DFT results

chalcopyrite As2CdSi, temperature: 300, bands: hse06, doping: 18 by Boltzmann transport with scattering in proportion to the density of states (r²SCAN's bands fitted to HSE06's, without spin-orbit coupling) → Seebeck coefficient at room temperature and an electron concentration of 10¹⁸ cm⁻³ with a scattering rate proportional to the density of states -138 μV/K, Seebeck coefficient at room temperature and a hole concentration of 10¹⁸ cm⁻³ with a scattering rate proportional to the density of states 257 μV/K